Calculations on monoclinic Zn5Ni6Zr in P2/m, #10 with DFT-r2SCAN yield a width of the energy range where the principal components of Re ε differ in sign of 0.00 eV and a mean imaginary dielectric constant ε₂ due to interband transitions at wavelengths of 800 to 2500 nm of 38.
Calculations on rhombohedral AgPd2Y4 in R-3m, #166 with DFT-r2SCAN yield an electric field gradient (EFG) V_zz at palladium nuclei of 0.76 ×10²¹ V/m², a palladium electric field gradient (EFG) asymmetry parameter of 0.00, a magnitude of e²qQ/h at the Pd site of 12.1 MHz, a max. NQR freq. (Pd) of 3.62 MHz, an electric field gradient (EFG) V_zz at silver nuclei of 0.18 ×10²¹ V/m² and a silver electric field gradient (EFG) asymmetry parameter of 0.00.
With r2SCAN+rVV10, we obtain for monoclinic ordered TiTe0.5S1.5 in Pm, #6 a 450 nm reflectance of 34 %, a 550 nm reflectance of 37 %, a 633 nm reflectance of 40 % and a 650 nm reflectance of 42 %.
With DFT-HSE06, we obtain for monoclinic ScLa2Cs3Se6 in C2/m, #12 a computed VBM–CBM gap of 2.67 eV.